Formula	Space group	lab value	Theory	Remark	Result
Ba3Mo2O9	R-3m	-	HSE06	-	volumetric mass density 6.308 g/cm3; mean nearest-neighbour distance 2.081 angstrom; lattice constant a 5.725 angstrom; unit-cell parameter c 20.80 angstrom; mean bond length between the Mo site and its 3 nearest neighbours 1.788 angstrom
Al4Co2CuIr	R-3m	-	r2SCAN	-	volumetric mass density 8.140 g/cm3; mean nearest-neighbour distance 2.505 angstrom; lattice constant a 4.110 angstrom; unit-cell parameter c 20.15 angstrom; mean bond length between the Ir site and its 8 nearest neighbours 2.529 angstrom
Ni2Ga2S5	P63/mmc	-	r2SCAN+rVV10	-	volumetric mass density 4.367 g/cm3; mean nearest-neighbour distance 2.281 angstrom; lattice constant a 3.567 angstrom; unit-cell parameter c 28.78 angstrom; mean bond length between the Ni site and its 7 nearest neighbours 2.413 angstrom
Al3Ni4	I4/mmm	-	r2SCAN	-	volumetric mass density 6.319 g/cm3; mean nearest-neighbour distance 2.411 angstrom; lattice constant a 2.961 angstrom; unit-cell parameter c 18.93 angstrom; average distance from the Al site to the atoms in its nearest-neighbour shell 2.647 angstrom
LiIn2BiSe2	I-4m2	-	r2SCAN	-	volumetric mass density 5.556 g/cm3; mean nearest-neighbour distance 2.652 angstrom; lattice constant a 4.456 angstrom; mean bond length between the Li site and its 4 nearest neighbours 2.571 angstrom
AuCu3-type Al3Pu	-	density 6.862 g/cm³ (cubic, form stable above 1483 K, X-ray density), a = 4.262 Å (Cu3Au type)	PBEsol	not the ground state	volumetric mass density 7.150 g/cm3; mean nearest-neighbour distance 2.988 angstrom; lattice constant a 4.226 angstrom; mean bond length between the Al site and its 12 nearest neighbours 2.988 angstrom
cubic perovskite AlBiO3	Pm-3m	AlBiO3 (perovskite, R3c): density 8.201 g/cm³ (from unit-cell volume)	r2SCAN	-	volumetric mass density 8.890 g/cm3; mean nearest-neighbour distance 2.034 angstrom; lattice constant a 3.757 angstrom; mean bond length between the Al site and its 6 nearest neighbours 1.879 angstrom
BaCeFeO6Sr	F-43m	-	PBEsol	-	volumetric mass density 6.376 g/cm3; mean nearest-neighbour distance 2.109 angstrom; lattice constant a 8.136 angstrom; mean bond length between the Ce site and its 6 nearest neighbours 2.190 angstrom